| Formula | Symmetry | Case | Theory | Remark | Result |
|---|---|---|---|---|---|
| inward hopping of O at the Si termination of TaSi$_2$(10$\bar{1}$2) | - | the most weakly bound atom of an adsorbed layer of 4.9 O atoms/nm² (5 per cell), with the others left on the surface, from its most stable site up to 2.15 Å deep to that 2.15 to 4.3 Å deep | r2SCAN+rVV10 on rescaled rev-vdW-DF2 geometries | not checked against measurements; not the effective barrier, as the route passes a lower minimum that would trap the atom | saddle-point energy relative to the initial site, ZPE not included 2.60 eV |
| pseudomorphic Si0.5Ge0.5 on Si(001) | - | Ge atom (bonded to 1 Si at 2.41 Å and 2 Ge at 2.48 to 2.50 Å; 2.0 Å from the defect's centre; 6.1 Å into the Si0.5Ge0.5 from the interface) at a Si vacancy (charge -2; 4.9 Å into the Si0.5Ge0.5 from the interface) in a stack | HSE06 ΔSCF | atoms' shifts narrowly missed their lab check; one small model of the interface | ΔE$_B$(Ge 2p) with respect to the mean E$_B$ inside the Si$_{0.5}$Ge$_{0.5}$ without the defect -1.17 eV |
| amorphous Ga-Zn oxide (Ga:Zn = 2:1) | - | O atom (bonded to 2 Ga and 1 Zn; 3.84 Å from the defect) at an O vacancy holding two H (charge +2; as one H on metal and a hydroxyl; the missing O was bonded to 2 Ga and 2 Zn; nearest metals Ga at 1.9 Å, Zn at 1.9 Å, Ga at 2.4 Å, Zn at 2.5 Å and Zn at 3.3 Å) | r2SCAN | not checked against measurements; a learned potential made the glass; without the cell's charged background, about 0.2 eV higher per unit of positive charge; with the core hole its sign may differ | initial-state O 1s binding energy relative to the average for oxygen in the defect-free film 0.16 eV; initial-state ΔBE(O 1s) vs. the same atom without the defect 0.31 eV |
| (110) MgF$_2$ | - | reaction Mg(OiPr)* + F* → Mg vacancy + MgF(OiPr)(g) at a top Mg atom (originally bonded to 5 F), 1.58 nm² cell | HSE06-D3(BJ)//r2SCAN+rVV10 | not checked against measurements | desorption energy (E$_{des}$) of the etch product 6.30 eV |
| 4H-SiC | - | Cl$_{C}$-P$_{Si}$ complex, 4H polytype, charge +1, spin 1/2, on the hexagonal site of C and the hexagonal site of Si, about Cs symmetry, nucleus: P with 3 C at 1.81 Å and 3 Si at 2.47 Å, part of the defect, 4.25 Å from the atom with the most spin | DD-PBE0 on HSE06 geometries | rough, as it's sensitive to the k-mesh; the isotropic part lacks core polarization | A$_{iso}$(³¹P) 7.65 MHz; ³¹P dipolar HFC A$_{dip}$ (A∥ = A$_{iso}$ + 2A_dip) 0.14 MHz |
| hydroxylated α-Al$_2$O$_3$(0001) with a bridging OH density of 15.3 nm⁻² | - | band of the Al-O stretch of OH bonded to two Al and Ru (one mode per cell) at the reacting site after the step O-H* + RuCp2 → O-Ru(C5H5)* + CpH, 1.4 nm² cell | PBEsol | not checked against measurements; the product may have lower forms; less sure, as it couples to atoms that were held; rough, from few k-points | absolute IR intensity A per cell (E ∥ surface, both directions summed) 180 km/mol |
| amorphous phase of In-Ga-Zn-O with 10:1:1 cation stoichiometry | - | O atom (bonded to 3 In and 1 Zn; 2.67 Å from the defect) at an O vacancy (charge 0; the missing O was bonded to 2 In, 1 Ga and 1 Zn; nearest metals In at 1.4 Å, Ga at 1.7 Å, In at 2.5 Å, Zn at 2.6 Å and In at 3.5 Å) | r2SCAN | not checked against measurements; a learned potential made the glass; with the core hole its sign may differ | initial-state O 1s binding energy relative to the average for oxygen in the defect-free film 0.03 eV; initial-state ΔBE(O 1s) vs. the same atom without the defect 0.28 eV |
| monolayer of SnS-type Sn$_2$SSe whose upper sublayer holds Sn and S and whose lower sublayer holds Sn and Se | - | in a form with no polar shift, on its own relaxed lattice | LDA | not checked against measurements | ΔE vs. the polar structure 8.10 meV per 4-atom cell |
| amorphous phase of In-Ga-Zn-O with 2:1:2 cation stoichiometry | - | Zn atom (bonded to 5 O; to 4 O without the defect; 3.79 Å from the defect) at an O vacancy (charge 0; the missing O was bonded to 1 Ga and 3 Zn; nearest metals Zn at 1.2 Å, Ga at 1.9 Å, Zn at 2.3 Å, Zn at 2.6 Å and Zn at 3.6 Å) | LAK on r2SCAN geometries | such values missed their lab check; a learned potential made the glass | ⁶⁷Zn NMR quadrupolar coupling parameter C_Q 21.0 MHz |
| zinc blende GaP | - | Mg$_{Ga}$-O$_{P}$ complex, in its lowest form at each charge | r2SCAN | not checked against measurements | minimum eigenvalue of the elastic dipole tensor P(q = -1), electron chemical potential at the VBM (positive for a defect that expands the host) -8.0 eV; median eigenvalue of P$_{ij}$ for q = -1 and E$_F$ = E$_v$ (positive = lattice expansion) -7.3 eV; maximum principal elastic dipole, charge -1, E$_F$ − E$_{VBM}$ = 0 (positive for expansion) 2.9 eV |
| freestanding (110)-oriented rutile GeO$_2$ (P42/mnm) film 6 cation layers thick | - | 2×1 cell, bare, doped with 1 Hf for Ge per 36 Å² cell, dopants in the outermost cation layer | LDA on r2SCAN+rVV10 geometries | not checked against measurements | solution energy (taking up monoclinic HfO2 and giving off rutile GeO2) 1.221 eV per Hf; E$_{vac}$ offset change vs. undoped film (dopant-side face − far face) -0.21 eV |
| amorphous In-Zn oxide (In:Zn = 1:1) | - | H atom (of a hydroxyl; nearest O at 0.980 and 1.84 Å; its O has Zn at 2.03 Å (which has 4 O), In at 2.22 Å (6 O), In at 2.41 Å (5 O)) at interstitial H (charge +1; as a hydroxyl; nearest metals In at 2.4 Å, Zn at 2.4 Å, In at 2.7 Å, Zn at 2.7 Å and In at 2.7 Å) | HSE06 on r2SCAN geometries | such values missed their lab check, which had only other elements; a learned potential made the glass | ²H quadrupole coupling constant C_Q 0.253 MHz; asymmetry parameter η of the electric field gradient tensor 0.04 |
| monoclinic HfO2 | P21/c | Ta on Hf's site next to Y on Hf's site, in its lowest form at each charge | HSEsol | not checked against measurements | algebraically smallest eigenvalue of P$_{ij}$, the elastic dipole tensor, in the 0 charge state (positive if the crystal expands) 1.7 eV; intermediate principal elastic dipole component, charge 0 (sign convention: positive = expansive) 3.5 eV; highest principal component of the elastic dipole tensor, P$_{max}$ (charge state 0, positive for expansion of the host) 7.0 eV |
| a Si vacancy with added H near the interface of SiO2 on the polar faces of 4H-SiC | - | 0.7 Å into the 4H-SiC from interface 1, the Si face, (0001), of 4H-SiC against SiO2 | HISS | one site in one model; includes a wider rearrangement of the stack; a broken-symmetry spin state; the same calculation in HSE06 missed its lab check | Fermi level above the 4H-SiC VBM at which charge states 0 and -1 have equal formation energy 2.08 eV |
| a shorted capacitor of polar (Pca21) Hf0.5Zr0.5O2 (001) between Ta-ended TaN(111) electrodes | - | 8 cation planes thick, ordered alloy, rock-salt TaN strained to fit the film, abrupt single-domain model, polarization counted from cubic fluorite, with 1/2 O removed for each outermost cation at its top interface | PBEsol on r2SCAN+rVV10 geometries | not checked against measurements; an electrode reconstructed | difference in electron barrier height averaged over both contacts (upward minus downward polarisation) -0.69 eV; E$_{up}$ − E$_{down}$ per unit area 0.13 J m-2 |
| a-InGaZnO$_4$ at a low density of 5.24 g/cm³ | - | O atom (bonded to 2 In and 1 Ga; 2.99 Å from the defect) at an O vacancy (charge +2; the missing O was bonded to 1 In and 2 Ga; nearest metals Ga at 2.0 Å, In at 2.6 Å, Zn at 2.8 Å, Ga at 2.8 Å and Ga at 3.2 Å) | r2SCAN | not checked against measurements; a learned potential made the glass; includes a lasting rearrangement of the glass; without the cell's charged background, about 0.2 eV higher per unit of positive charge; with the core hole its sign may differ | initial-state O 1s binding energy relative to the average for oxygen in the defect-free film -0.43 eV; initial-state ΔBE(O 1s) vs. the same atom without the defect 0.00 eV |
| threefold-coordinated Ge atom with one dangling bond and three Ge neighbours, near the interface between GeO$_2$ and Ge(110) | - | 0.9 Å into the Ge from interface 1 | HSE06 | one site in one model; shallow levels aren't counted | stable charge state at the Ge VBM 0.00 e; defect charge state with the Fermi level at the Ge conduction band edge -1 e |
| InF3(01-12) | - | reaction In(DME)* + 3 F* → In vacancy + InF3(DME)(g) (DME = 1,2-dimethoxyethane) at a top In atom (originally bonded to 6 F), 1.17 nm² cell | rev-vdW-DF2//r2SCAN+rVV10 | not checked against measurements | desorption energy (E$_{des}$) of the etch product 3.90 eV |
| aqueous Hf(OH)$_3$-OHf(OH)$_3$ + H$_3$PO$_4$ reaction (Hf–O cleavage, HfO$_2$ cluster model) | - | 4 further explicit waters, etchant at 1 mol/L, a path on which the metal first binds the new group | ωB97M-V/SMD//B3LYP-D4 | this method missed its lab check; includes the metal's uptake of water; the metal may hold too few waters; forms with a further bridge, which can be much lower, were left out | Gibbs free energy of the reactant complex relative to the separated reactants at 25 °C -151.8 kJ mol⁻¹; G$_{rel}$ of the 1st TS (forming Hf–O bond, 25 °C, zero at separated reactants) -110.3 kJ mol⁻¹; free-energy difference at 25 °C (first intermediate, with the bond intact and a non-water entering group attached to the metal, minus separated reactants) -166.9 kJ mol⁻¹; ΔG(separated reactants → Int2) at 25 °C, with the bond still intact and a new ligand other than water on the metal -120.7 kJ mol⁻¹; free energy at 25 °C of the third activated complex (cleavage of the Hf-O bond) with the separated reactants taken as zero -115.5 kJ mol⁻¹; Gibbs free energy of the product complex relative to the separated reactants at 25 °C -149.2 kJ mol⁻¹ |
| amorphous phase of In-Ga-Zn-O with 1:4:1 cation stoichiometry | - | O atom (neighbours Ga at 1.97 Å (which has 6 O), In at 2.12 Å (6 O), Ga at 2.16 Å (5 O), In at 2.16 Å (6 O)), defect-free, quenched sample 3, 1 eV broadening, energy scale calibrated to ZnO's measured peak | r2SCAN with a full core hole | not checked against measurements; a learned potential made the glass | σ$_{peak}$ (O K-edge absorption, 1st of 2 peaks) 1.09 Mb; O K-edge absorption cross section at the 2nd of 2 peaks 0.82 Mb |
| initially bare GaN(10-10), after adsorbing 4.1 H per nm² | - | removal of one surface atom as NH3(g), 0.99 nm² cell | HSE06//r2SCAN+rVV10 | not checked against measurements; an upper bound | removal energy at the easiest site found, with any ligands taken from the surface 3.73 eV |
| TaN | P$\bar{6}$m2, hexagonal | isolated [0001] nanowire with a diameter of 1.34 nm, made, 38 atoms per repeat, as Ta19N19 | r2SCAN | a lower magnetic state may have been missed; magnetic here, unlike the bulk, perhaps spuriously | DOS at E$_F$ 0.202 states/(eV atom) |
| aluminum (111) (clean starting surface, added fluorine coverage 4.8 nm⁻²) | - | recoil ejection of F from the surface, kick along the outward normal to the F atom, which has 1 F-Al bond to the surface and is outermost, 0.83 nm² cell at 0 K | r2SCAN+rVV10 on r2SCAN geometries | the same calculation in r2SCAN missed its lab check on differences between elements' cohesive energies | single-point removal energy of neutral F with no geometry optimization 7.05 eV |
| Hf(OH)$_3$-NHHf(OH)$_3$ + HF/H$_3$O⁺ reaction (aq, Hf–N cleavage, cluster model of oxidized Hf nitride surface) | - | 3 further explicit waters, etchant at 1 mol/L, its parts already together, a path on which the metal first binds the new group | ωB97M-V/C-PCM//B3LYP-D4 | this method missed its lab check; the change with temperature is unreliable; the metal has fewer neighbors than in many solids, so may react far more easily than its film; the metal may hold too few waters; ωB97M-V's barriers on metals are below measured ones; forms with a further bridge, which can be much lower, were left out | log10 of the reaction rate per bond in 1/s from the Eyring equation at 80 °C with the preassociated etchant complex at 1 M 3.3 |